Sc2S3 in Fddd by HSE06 => calculated band gap 2.0 eV; vs measured: band gap 2.8 eV
Ba2BiScO6 in Fm-3m by HSE06 => calculated band gap 3.5 eV
K2In(HF2)S2 in C2221, (201) surface by r²SCAN+rVV10 => surface energy per unit area 0.5 J m⁻²
W2Mo2C3O2 in R-3m by r2SCAN => net magnetization 0.0 Bohr magnetons per atom
CdSnN2 in Pna21, (120) surface by r2SCAN => surface energy per unit area 1.2 J m⁻²
Ca2(CN2)F2 in P-3m1 by r²SCAN+rVV10 => atomic volume 14 Å^3/atom
TlIn2AlS4 in C2/c by HSE06 => net magnetization 0.0 Bohr magnetons per atom
NaHf2N3 in P6_3/mmc by r2SCAN => shear modulus G 85 GPa, Young's modulus (Y) 214 GPa